Calculations on Ge substituting for Si (Ge_Si) in quartz (SiO2) in P3_221, No. 154 (charge -1, spin 1/2, about C1 symmetry, nucleus: O with 2 Si at 1.60 to 1.63 Å, 3.29 Å from the atom with the most spin) with DD-PBE0 on HSE06 geometries (remark: a lower, rearranged state exists) yield an isotropic hyperfine interaction with the oxygen-17 nucleus of -13.8 MHz, an anisotropic ¹⁷O hyperfine coupling constant b (A∥ = a + 2b) of -1.20 MHz, an e²qQ/h for ¹⁷O of -5.77 MHz and a net spin within the atom's Voronoi cell of 0.025 electrons.
Calculations on C at an interstitial site (C_i) in monoclinic HfO2 in P2_1/c, No. 14 (charge -1, spin 1/2, about C1 symmetry, nucleus: O with 4 Hf at 2.12 to 2.32 Å, 2.64 Å from the atom with the most spin) with r2SCAN on HSE06 geometries (remark: this charge is never the stable one; in a test radical the isotropic part was over 25% off the all-electron value) yield an isotropic hyperfine interaction with the oxygen-17 nucleus of -6.09 MHz and an anisotropic ¹⁷O hyperfine coupling constant b (A∥ = a + 2b) of -2.88 MHz.